First-principles data

At the a mean-field microkinetic model on rev-vdW-DF2 (worse than guessing on published processes) level, thermal ALD of Ru on Ru(0001) from Ru(cymene)(chd), then NH3, then H2 (doses: 10 Pa for 2 s then 100 Pa for 10 s then 100 Pa for 10 s, with 5 s purges, chd: 1,3-cyclohexadiene, cymene: p-cymene) (remark: this model missed its lab check; the model has no sink for the precursor's carbon, so any that stays limits growth; no growth of Ru, with solid C favoured; that may be false, as this functional puts deposition too far uphill) shows a net per-cycle Ru growth at 300 °C of 0.0066 atoms/nm².
According to a mean-field microkinetic model on r²SCAN+rVV10//rev-vdW-DF2 (worse than guessing on published processes), thermal ALD of RuSi on Ru/Si-terminated CsCl-type RuSi(110) from Ru(chd)(CO)3, then SiH2I2 (doses: 10 Pa for 2 s then 100 Pa for 10 s, with 5 s purges, chd: 1,3-cyclohexadiene) (remark: this model missed its lab check; growth from the precursor alone may be false; the model has no sink for the precursor's carbon, so any that stays limits growth; some by-products' volatility is assumed; unlimited, CVD-like growth from an endless supply of gas, off the film's composition, with solid C favoured) has a net per-cycle Ru growth at 400 °C of 0.46 atoms/nm² and a net per-cycle Si growth at 400 °C of 0.69 atoms/nm².